We ran r²SCAN on the (41-54) twin interface in TaN (WC type) (remark: not checked against measurements) and found that its work of cohesion of the perfect crystal across the grain-boundary planes is 6.80 J/m^2.

When the (-301)-oriented twin boundary within monoclinic HfO2 is calculated with r²SCAN (remark: not checked against measurements), the work of cohesion of the perfect crystal across the grain-boundary planes is 4.85 J/m^2.

When the (501)[010] symmetric tilt grain boundary in β-Sn is calculated with r²SCAN (remark: not checked against measurements), the work of cohesion of the perfect crystal across the grain-boundary planes is 0.93 J/m^2.

We ran r²SCAN on the Σ87 (11 -7 2)[11-2] symmetric tilt grain boundary in bcc Ta (remark: not checked against measurements) and found that its work of cohesion of the perfect crystal across the grain-boundary planes is 5.59 J/m^2.

We ran r²SCAN on the Σ3 (774)/(558) [1-10] asymmetric tilt GB in bcc Nb (remark: not checked against measurements) and found that its work of cohesion of the perfect crystal across the grain-boundary planes is 5.04 J/m^2.